{"compound": "PbSn3S4", "space_group": "Cmmm", "method": "GGA-PBEsol", "ΔEf [eV atom⁻¹]": -0.49}
{"compound": "Ba2TiMnSe6", "space_group": "P-3m1", "method": "GGA-PBEsol", "remark": "not the ground state", "volume [Å³/atom]": 24.2}
{"compound": "AlN", "space_group": "R3m", "system": "+1.6% axial strain along [0001] at fixed cross-section", "method": "rSCAN", "calculated energy gap [eV]": 4.47, "experiment": "unstrained AlN (hexagonal): band gap = 6.2 eV (300 K, direct)"}
{"compound": "CsPtO6I", "space_group": "P312", "method": "mTASK", "calculated smallest valence-to-conduction band gap at the same k-point [eV]": 2.998}
{"compound": "AuCrO2", "space_group": "P6_3/mmc", "method": "GGA-PBEsol", "remark": "not the ground state", "total magnetic moment per atom [μB/atom]": 0.75}
{"compound": "CdCoS2", "space_group": "P-4m2", "method": "rev-vdW-DF2", "remark": "not the ground state; doubtful: it relaxed to a cell whose proportions differ from the given one's by over 8%", "total magnetic moment per atom [μB/atom]": 0.75}
{"compound": "CsKAg2ZrS4", "space_group": "P2", "system": "(010) plane strained biaxially by +2.4%", "method": "GGA-PBEsol", "total energy per atom referenced to zero strain [meV atom⁻¹]": 5.287, "mean biaxial stress (tension positive) [GPa]": 1.246}
{"compound": "Sc8Zr2ZnHg", "space_group": "I4/mmm", "system": "uniaxial [110] strain of +1%", "method": "GGA-PBEsol", "lowest zone-center optical phonon frequency (negative if imaginary) [cm-1]": 60.15}
{"compound": "Mg3HfZrTiN6", "space_group": "C2", "method": "LDA (VWN)", "remark": "doubtful: it includes the strain energy of another functional's geometry", "excess enthalpy over a mechanical mixture of C2/m Mg3HfTi2N6 and C2/m Mg3HfZr2N6 [meV atom⁻¹]": 11.27}
{"compound": "Li3Cl2At", "space_group": "Imm2", "system": "(001) plane strained biaxially by -1.2%", "method": "GGA-PBEsol", "lowest zone-center optical phonon frequency (negative if imaginary) [cm-1]": 53.13, "average ε∞": 3.144, "static refractive index n(0) averaged over directions": 1.773}
{"compound": "TiCu2Zn", "space_group": "F-43m", "method": "SevenNet-0 (machine-learned potential)", "G_VRH [GPa]": 28.67, "E_Hill [GPa]": 80.76, "single-crystal elastic constant C11 [GPa]": 165.2, "single-crystal elastic constant C12 [GPa]": 137.6, "single-crystal elastic constant C44 [GPa]": 46.58, "Poisson's ratio (Voigt–Reuss–Hill average)": 0.408}
{"compound": "In2AlGaS4", "space_group": "I-42m", "method": "vdW-DF", "volume [Å³/atom]": 25.9}